Task: estimate the r2SCAN + T-matrix and Boltzmann transport result for the point defect Br_C in 3C-SiC (charge +1, no free-carrier scattering, 1e20 defects/cm³) (remark: this method missed its lab check on dopants that give free carriers; the defect's scattering is probably a little low; may not be converged in the phonon mesh).
Answer: reduction in lattice thermal conductivity at 300 K 60 % and defect contribution to the thermal resistivity at 300 K 3.0 m K/kW